{"formula": "HfCuPd3Zn", "sg": "R3m", "xc": "DFT-r2SCAN", "cell volume per atom [Å3/atom]": 15.6}